DFT results

## MgAl$_{2}$O$_{4}$ (Fd-3m), spinel, [100] tension, all other stress components relaxed
r²SCAN results
remark: past the first instability in r2SCAN
ε$_{trans}$ (⊥ load, ⊥ [010]) at ε$_{axial}$ = +17.5%: -4.4 %
ε$_{trans}$ (⊥ load, ⊥ [010]) at ε$_{axial}$ = +20%: -4.7 %
ε$_{trans}$ (⊥ load, ⊥ [010]) at ε$_{axial}$ = +22.5%: -5.0 %
ε$_{trans}$ (⊥ load, ⊥ [010]) at ε$_{axial}$ = +25%: -5.2 %
ε$_{trans}$ (⊥ load, ⊥ [010]) at ε$_{axial}$ = +27.5%: -5.4 %

## Os (P6$_{3}$/mmc), tensile loading in the [10-10] direction, uniaxial stress state
r²SCAN results
ε$_{trans}$ along [-12-10] at ε$_{axial}$ = +1%: -0.2 %
ε$_{trans}$ along [-12-10] at ε$_{axial}$ = +2.5%: -0.5 %
ε$_{trans}$ along [-12-10] at ε$_{axial}$ = +5%: -0.9 %
ε$_{trans}$ along [-12-10] at ε$_{axial}$ = +7.5%: -1.3 %
ε$_{trans}$ along [-12-10] at ε$_{axial}$ = +10%: -1.4 %
ε$_{trans}$ along [-12-10] at ε$_{axial}$ = +12.5%: -1.7 %

## Y$_{2}$O$_{3}$ (Ia-3), bixbyite (Ia-3), pulled along [110], other stress components allowed to relax
r²SCAN results
ε$_{trans}$ along [001] at ε$_{axial}$ = +15%: -6.5 %
ε$_{trans}$ along [001] at ε$_{axial}$ = +17.5%: -7.2 %
ε$_{trans}$ along [001] at ε$_{axial}$ = +20%: -7.8 %

## TiB$_{2}$ (P6/mmm), AlB$_{2}$-type crystal, [0001] tensile test, cell otherwise free to relax
r²SCAN results
ε$_{trans}$ (⊥ load, ⊥ [2-1-10]) at ε$_{axial}$ = +15%: -1.3 %
ε$_{trans}$ (⊥ load, ⊥ [2-1-10]) at ε$_{axial}$ = +17.5%: -1.5 %
ε$_{trans}$ (⊥ load, ⊥ [2-1-10]) at ε$_{axial}$ = +20%: -1.6 %
ε$_{trans}$ (⊥ load, ⊥ [2-1-10]) at ε$_{axial}$ = +22.5%: -1.8 %
ε$_{trans}$ (⊥ load, ⊥ [2-1-10]) at ε$_{axial}$ = +25%: -1.8 %

## NiAl (Pm-3m), in tension along [221], other stresses relaxed
r²SCAN results
remark: past the first instability in r2SCAN
ε$_{trans}$ along [1-10] at ε$_{axial}$ = +25%: -0.3 %

## NbC (Fm-3m), in tension along [110], other stresses relaxed
r²SCAN results
ε$_{trans}$ along [001] at ε$_{axial}$ = +1%: -0.1 %
ε$_{trans}$ along [001] at ε$_{axial}$ = +2.5%: -0.3 %
ε$_{trans}$ along [001] at ε$_{axial}$ = +5%: -0.7 %
ε$_{trans}$ along [001] at ε$_{axial}$ = +7.5%: -1.1 %

## Co (P6$_{3}$/mmc), tensile loading in the [10-10] direction, uniaxial stress state
GGA-PBEsol results
ε$_{trans}$ along [-12-10] at ε$_{axial}$ = +1%: -0.4 %
ε$_{trans}$ along [-12-10] at ε$_{axial}$ = +2.5%: -0.9 %
ε$_{trans}$ along [-12-10] at ε$_{axial}$ = +5%: -1.6 %
ε$_{trans}$ along [-12-10] at ε$_{axial}$ = +7.5%: -2.2 %
ε$_{trans}$ along [-12-10] at ε$_{axial}$ = +10%: -2.5 %

## Mo (Im-3m), ordered alloy formed by replacing 1 out of every 16 Mo atoms with Li, Mo$_{15}$Li (Pm-3m), neutral cell, [100] uniaxial tension with lateral and shear stresses relaxed
r²SCAN results
ε$_{trans}$ along [010] at ε$_{axial}$ = +13.9%: -3.8 %
ε$_{trans}$ along [010] at ε$_{axial}$ = +15%: -4.2 %
ε$_{trans}$ along [010] at ε$_{axial}$ = +16.2%: -4.7 %
ε$_{trans}$ along [010] at ε$_{axial}$ = +17.5%: -5.3 %

## NiSi$_{2}$ (Fm-3m), CaF2-type, under uniaxial tensile stress along [100]
r²SCAN results
remark: past the first instability in r2SCAN
ε$_{trans}$ (⊥ load, ⊥ [010]) at ε$_{axial}$ = +40%: -9.3 %
ε$_{trans}$ (⊥ load, ⊥ [010]) at ε$_{axial}$ = +42.5%: -9.6 %
ε$_{trans}$ (⊥ load, ⊥ [010]) at ε$_{axial}$ = +45%: -9.9 %
ε$_{trans}$ (⊥ load, ⊥ [010]) at ε$_{axial}$ = +47.5%: -10.1 %
ε$_{trans}$ (⊥ load, ⊥ [010]) at ε$_{axial}$ = +50%: -10.3 %
ε$_{trans}$ (⊥ load, ⊥ [010]) at ε$_{axial}$ = +52.5%: -10.5 %

## NbN (Fm-3m), under a constant hydrostatic tension of 2 GPa, in tension along [100], other stresses relaxed, stress and strain counted from the hydrostatic state
r²SCAN results
remark: in r2SCAN the structure is unstable, or nearly so, even before it's strained
ε$_{trans}$ (⊥ load, ⊥ [010]) at ε$_{axial}$ = +1%: -0.2 %
ε$_{trans}$ (⊥ load, ⊥ [010]) at ε$_{axial}$ = +2.5%: -0.4 %
ε$_{trans}$ (⊥ load, ⊥ [010]) at ε$_{axial}$ = +5%: -0.9 %
ε$_{trans}$ (⊥ load, ⊥ [010]) at ε$_{axial}$ = +7.5%: -1.3 %
ε$_{trans}$ (⊥ load, ⊥ [010]) at ε$_{axial}$ = +10%: -1.7 %
ε$_{trans}$ (⊥ load, ⊥ [010]) at ε$_{axial}$ = +12.5%: -2.1 %